Calculated properties

CsPt2Zn2 in I4/mmm, (103) surface by r2SCAN+rVV10 → work function 3.1 eV
perovskite BaSnO3, element: O, temperature: 1200, vacancies: 2 by PET-MAD, by classical dynamics → activation energy of O's diffusion with 2% of its sites empty, in dynamics under a universal potential 0.78 eV
Ba2PdBi in Fm-3m, (111) surface by r2SCAN+rVV10 → surface energy 0.3 J/m2
H6 Li7 Pd4 in I4/mmm, nonmagnetic calculation by DFT (r2SCAN) → volume 10 Å³/atom
Ac1 Ru1 Si1 in P4/nmm by DFT (r2SCAN) → formation energy -0.8 eV/atom
rock-salt SnAs in Fm-3m, (210) surface by DFT (PBE) → work function 4.4 eV
Al1 Ba3 F5 Sn1 in R3m by DFT (r2SCAN) → formation energy -3.1 eV/atom
CsTaO3 in Pbcm by DD-r2SCANH with spin-orbit coupling → excess of the least direct gap over the band gap by DD-r2SCANH 0.04 eV
Cs1 Hg1 Se3 Y1 in Cmcm by r2SCAN+rVV10 → density 5.91 g/cm³, energy above competing phases -12 meV/atom, cohesive energy 3.79 eV/atom; vs measured: density 5.954 g/cm³ (orthorhombic, single crystal, 153 K, calculated from X-ray cell)
HfO2: polar orthorhombic HfO2 with 1 C and 1 La added, and 1 Hf and 2 O removed, in charge state +1, structure edc1d1 by PBEsol → energy from the start 1.05 eV
Ni1 P2 Pr1 in I-4m2 by DFT (r2SCAN) → density 6.05 g/cm³, energy above competing phases 41 meV/atom, states at Fermi level 0.36 per eV per atom
cubic BP by DFT (r2SCAN) → formation energy -0.5 eV/atom; vs measured: formation enthalpy -29 kcal/mol (cubic, 295 K, from violet phosphorus)